First-principles data

With r²SCAN, we obtain for a neutral C vacancy in Al1 C2 In1 V4 [P6̄m2, hexagonal] (cell size N_atoms = 32) an average displacement of first-nearest-neighbor atoms away from the defect site of -0.052 Å and a maximum host-atom displacement Δr_max of 0.100 Å.